Calculated properties

Nb in place of one Al atom 2.1 Å below the Al/Ni-terminated NiAl(110) surface by BEEF-vdW on rescaled rev-vdW-DF2 geometries (remark: the same calculation in rev-vdW-DF2 missed its lab check on pure metals) -> substitution energy of Nb for Al relative to bulk Nb and bulk Al 1.22 eV, ΔE_seg (this site minus the equivalent site at 4.2 Å depth) -0.32 eV
substitutional vanadium on an nickel site in a-Ni₆₀Nb₄₀, site-averaged by RPBE on r2SCAN geometries (remark: not checked against measurements; a learned potential made the glass; only 2 sites gave a value) -> E_sub with μ_V and μ_Ni set to the bulk elements 0.75 eV
substitutional Sn at the Si site 1.6 Å below the Ni/Si-terminated NiSi(010) surface, indexed with b < a < c by r2SCAN+rVV10 on rescaled rev-vdW-DF2 geometries (remark: the same calculation in rev-vdW-DF2 missed its lab check on pure metals; metastable, as a structure with a displaced host atom lies lower) -> energy to substitute tin for silicon, with solid α-tin and solid silicon as reservoirs 1.42 eV, ΔE_seg (this site minus the equivalent site at 5.0 Å depth) 0.00 eV
As_Ta in ε-TaN(10-11) (N termination, site depth 3.7 Å) by r2SCAN+rVV10 on rescaled rev-vdW-DF2 geometries (remark: the same calculation in rev-vdW-DF2 missed its lab check on pure metals; metastable, as a structure with a displaced host atom lies lower) -> substitution energy of As for Ta (As referenced to gas-phase AsH₃ minus 3/2 H₂, Ta to solid Ta) 5.70 eV
amorphous Ta₄₀W₃₅Si₂₅ with one W atom replaced by Sb, site-averaged by r²SCAN (remark: not checked against measurements; a learned potential made the glass; only 2 sites gave a value) -> E_sub with μ_Sb and μ_W set to the bulk elements 1.55 eV
amorphous TiSi with one Ti atom replaced by Bi, site-averaged by RPBE on r2SCAN geometries (remark: not checked against measurements; a learned potential made the glass) -> E_sub with μ_Bi and μ_Ti set to the bulk elements 2.80 eV
Nb in place of one Co atom 2.1 Å below the Al/Co-terminated CoAl(110) surface by BEEF-vdW on rescaled rev-vdW-DF2 geometries (remark: the same calculation in rev-vdW-DF2 missed its lab check on pure metals; run without spin, though it may be magnetic) -> substitution energy of Nb for Co relative to solid Nb and ferromagnetic bulk Co 1.36 eV, ΔE_seg (this site minus the equivalent site at 4.1 Å depth) -1.33 eV
Ir substituted for one Ti atom 4.2 Å below the TiN(100) surface by BEEF-vdW on rescaled rev-vdW-DF2 geometries (remark: the same calculation in rev-vdW-DF2 missed its lab check on pure metals) -> substitution energy of Ir for Ti relative to bulk Ir and bulk Ti 6.68 eV
H in place of one Si atom 0.5 Å below the Si/Ti-terminated C54-TiSi2(131) surface, axes a < b < c, H sits at the side of the vacancy, whose formation is included by rev-vdW-DF2 (remark: this method missed its lab check on pure metals) -> substitutional formation energy of H on the Si site relative to ½ H₂(g) and bulk Si 1.29 eV, ΔE_seg (this site minus the equivalent site at 4.6 Å depth) -0.86 eV
amorphous TiSi with one Ti atom replaced by B, site-averaged by RPBE on r2SCAN geometries (remark: not checked against measurements; a learned potential made the glass) -> E_sub with μ_B and μ_Ti set to the bulk elements 2.38 eV
Rh in place of one Ir atom 3.5 Å below the Si-terminated IrSi(011) surface, axes b < a < c by r2SCAN+rVV10 on rescaled rev-vdW-DF2 geometries (remark: the same calculation in rev-vdW-DF2 missed its lab check on pure metals) -> substitution energy of Rh for Ir relative to bulk Rh and bulk Ir -0.33 eV
single Sb-for-Si substitution 2.6 Å under the mixed Si–Ti termination of Ti₅Si₃(0001) by BEEF-vdW on rescaled rev-vdW-DF2 geometries (remark: the same calculation in rev-vdW-DF2 missed its lab check on pure metals) -> substitution energy of Sb for Si (Sb referenced to gas-phase SbH₃ minus 3/2 H₂, Si to solid Si) -0.23 eV, ΔE_seg (this site minus the equivalent site at 5.1 Å depth) -0.03 eV
substitutional Ir at a top-layer Si site of the Si/Ti-terminated TiSi(210) surface, a > c > b by BEEF-vdW on rescaled rev-vdW-DF2 geometries (remark: the same calculation in rev-vdW-DF2 missed its lab check on pure metals) -> substitution energy of Ir for Si relative to bulk Ir and bulk Si 0.94 eV, ΔE_seg (this site minus the equivalent site at 5.0 Å depth) 0.09 eV
amorphous ZrB₂ with one Zr atom replaced by Pt, site-averaged by PBEsol on r2SCAN geometries (remark: not checked against measurements; a learned potential made the glass) -> E_sub with μ_Pt and μ_Zr set to the bulk elements 1.68 eV
Cu(110) slab with a single H-for-Cu substitution at 2.5 Å depth, H sitting off-center within the vacancy, E_f of the vacancy included by BEEF-vdW on rescaled rev-vdW-DF2 geometries (remark: the same calculation in rev-vdW-DF2 missed its lab check on pure metals) -> substitutional formation energy of H on the Cu site relative to ½ H₂(g) and bulk Cu 1.31 eV, ΔE_seg (this site minus the equivalent site at 3.7 Å depth) -0.10 eV
single In-for-Al substitution 2.1 Å under the mixed Al–Ru termination of RuAl(110) by RPBE on rescaled rev-vdW-DF2 geometries (remark: the same calculation in rev-vdW-DF2 missed its lab check on pure metals) -> substitution energy of In for Al (In referenced to gas-phase InH₃ minus 3/2 H₂, Al to solid Al) 0.41 eV, ΔE_seg (this site minus the equivalent site at 4.2 Å depth) -0.02 eV
Ti(0001) slab with a single Sc-for-Ti substitution at 4.5 Å depth by RPBE on rescaled rev-vdW-DF2 geometries (remark: the same calculation in rev-vdW-DF2 missed its lab check on pure metals; magnetic, but relaxed without spin) -> substitution energy of Sc for Ti relative to bulk Sc and bulk Ti 0.24 eV
amorphous Ni₅₀Zr₅₀ with one Ni atom replaced by Ga, site-averaged by PBEsol on r2SCAN geometries (remark: not checked against measurements; a learned potential made the glass; only 2 sites gave a value) -> E_sub with μ_Ga and μ_Ni set to the bulk elements 0.02 eV
substitutional H on the Si site 4.5 Å below the Mo/Si-terminated (110) surface of tetragonal MoSi₂, H sitting off-center within the vacancy, E_f of the vacancy included by r2SCAN+rVV10 on rescaled rev-vdW-DF2 geometries (remark: the same calculation in rev-vdW-DF2 missed its lab check on pure metals) -> substitutional formation energy of H on the Si site relative to ½ H₂(g) and bulk Si 2.37 eV
stepped Rh(211) with one Rh atom at a depth of 0.7 Å replaced by Mg by BEEF-vdW on rescaled rev-vdW-DF2 geometries (remark: the same calculation in rev-vdW-DF2 missed its lab check on pure metals) -> substitution energy of Mg for Rh relative to bulk Mg and bulk Rh -1.50 eV, ΔE_seg (this site minus the equivalent site at 4.5 Å depth) -0.81 eV
Zn substituting for one Ru atom in the first layer of the Ru(10-11) surface by BEEF-vdW on rescaled rev-vdW-DF2 geometries (remark: the same calculation in rev-vdW-DF2 missed its lab check on pure metals) -> substitution energy of Zn for Ru relative to bulk Zn and bulk Ru -0.91 eV, ΔE_seg (this site minus the equivalent site at 4.4 Å depth) -1.34 eV
amorphous Ru₄₆W₂₈N₂₆ with one Ru atom replaced by Zn, site-averaged by PBEsol on r2SCAN geometries (remark: not checked against measurements; a learned potential made the glass; only 2 sites gave a value) -> E_sub with μ_Zn and μ_Ru set to the bulk elements 0.13 eV
one sulfur atom incorporated on the zirconium sublattice of ZrSi₂ at 4.3 Å below the silicon-terminated (021) face, unit-cell axes c < a < b, S not retained on the lattice site by r2SCAN+rVV10 on rescaled rev-vdW-DF2 geometries (remark: the same calculation in rev-vdW-DF2 missed its lab check on pure metals) -> E_sub (S from H₂S(g) − H₂(g), Zr to Zr(s)) 4.71 eV, ΔE_seg (this site minus the equivalent site at 4.6 Å depth) 0.34 eV
Si-terminated MnP-type RhSi(011) with one Si atom replaced by Ir at a depth of 4.2 Å, indexed with b < a < c by rev-vdW-DF2 (remark: this method missed its lab check on pure metals) -> substitution energy of Ir for Si relative to bulk Ir and bulk Si 3.72 eV
Ir_Si in NiSi₂(111) (Si termination, depth 4.6 Å) by rev-vdW-DF2 (remark: this method missed its lab check on pure metals) -> substitution energy of Ir for Si relative to bulk Ir and bulk Si -0.09 eV
Nb in place of one Co atom 3.8 Å below the Co/Si-terminated CoSi2(110) surface by BEEF-vdW on rescaled rev-vdW-DF2 geometries (remark: the same calculation in rev-vdW-DF2 missed its lab check on pure metals; metastable, as the impurity lies lower away from the site) -> substitution energy of Nb for Co relative to solid Nb and ferromagnetic bulk Co 2.02 eV
single Zr-for-Co substitution 4.3 Å under the mixed Co–Si termination of CoSi(100) by rev-vdW-DF2 (remark: this method missed its lab check on pure metals; the clean slab may be magnetic) -> substitution energy of Zr for Co relative to solid Zr and ferromagnetic bulk Co 2.88 eV
In in place of one Mo atom 2.5 Å below the Mo(111) surface by RPBE on rescaled rev-vdW-DF2 geometries (remark: the same calculation in rev-vdW-DF2 missed its lab check on pure metals) -> substitution energy of In for Mo (In referenced to gas-phase InH₃ minus 3/2 H₂, Mo to solid Mo) -0.04 eV, ΔE_seg (this site minus the equivalent site at 5.2 Å depth) 0.11 eV
amorphous Ru₄₆W₂₈N₂₆ with one Ru atom replaced by P, site-averaged by RPBE on r2SCAN geometries (remark: not checked against measurements; a learned potential made the glass; only 2 sites gave a value) -> E_sub with μ_P and μ_Ru set to the bulk elements -0.94 eV
amorphous Ir₄₅Ta₅₅ with one Ir atom replaced by Li, site-averaged by RPBE on r2SCAN geometries (remark: not checked against measurements; a learned potential made the glass; only 2 sites gave a value) -> E_sub with μ_Li and μ_Ir set to the bulk elements 1.19 eV
amorphous Ni₅₀Zr₅₀ with one Zr atom replaced by Ag, site-averaged by RPBE on r2SCAN geometries (remark: not checked against measurements; a learned potential made the glass; only 2 sites gave a value) -> E_sub with μ_Ag and μ_Zr set to the bulk elements 0.48 eV
amorphous Ir₄₅Ta₅₅ with one Ir atom replaced by Zr, site-averaged by RPBE on r2SCAN geometries (remark: not checked against measurements; a learned potential made the glass; only 2 sites gave a value) -> E_sub with μ_Zr and μ_Ir set to the bulk elements 1.07 eV